First-principles data

We ran r²SCAN on MgAgZn [Imma] and found that its E_form is -0.17 eV/atom.
We ran PET-OMat-S (machine-learned potential) on Ti2TaSn [Cmcm] and found that its Voigt–Reuss–Hill shear modulus is 59.22 GPa, its isotropic Young's modulus in the Voigt–Reuss–Hill (VRH) scheme is 154.3 GPa, its Poisson's ratio νH in the Hill approximation is 0.303, its polycrystalline P-wave velocity is 4.808 km s⁻¹, its speed of sound (shear waves, polycrystal) is 2.555 km s⁻¹ and its Debye characteristic temperature from elastic data is 323.8 K.
When FrCsRhF5 [Pmmm] is calculated with HSE06, the B0 is 24 GPa.
We ran r2SCAN+D3(BJ) on LiSe8 [P-1, no. 2] and found that its E_form is -0.11 eV/atom.
When Hf2InN [P63/mmc, no. 194] is calculated with r²SCAN, the E_form is -1.13 eV/atom.
When PbGe2Si7 [R3m, no. 160] is calculated with PBEsol, the B0 is 76 GPa.
When V5RuGe2 [P-4m2, no. 115] is calculated with PET-OMAD-S (machine-learned potential), the B0 is 194 GPa.
When Mg2Y3Sn [P-3m1] is calculated with r²SCAN, the volume is 26.8 Å^3/atom.
When BaSrPtI [P21/m, no. 11] is calculated with r²SCAN, the B0 is 29 GPa.
When LiHg2TlS4 [I-42m, no. 121] is calculated with HISS, the effective mass of electrons is 0.18 m0.
We ran r²SCAN on In3PSb2 [Pmm2, no. 25] (remark: without LO-TO splitting) and found that its highest phonon wavenumber at q = 0 (without LO–TO splitting) is 305 cm⁻¹.
We ran PET-OMat-S+D3(BJ) (machine-learned potential) on CaMg2NAs [P4/mmm, no. 123] and found that its B0 is 80 GPa.